SiO2(101) (α-cristobalite, 4.9 single silanols/nm²), band of the Si-O stretch of OH bonded to Si (mixed with the motion of the slab's own bonds; bend of OH bonded to Si; the higher in wavenumber of 2 such; 6 modes per cell) at the reacting site after the step Zr-O-H* + HfCl4 → Zr-O-HfCl3* + HCl (earlier: ZrCl4 binds at O-H and loses Cl as HCl, then H2O replaces the grafted group's Cl with OH, releasing HCl (three times)), A_cell = 1.6 nm² by r2SCAN+rVV10 (remark: such values missed their lab check in r2SCAN+rVV10; the product may have lower forms) → harmonic wavenumber (intensity-weighted mean) 969 cm-1, harmonic wavenumber with D in place of H 944 cm-1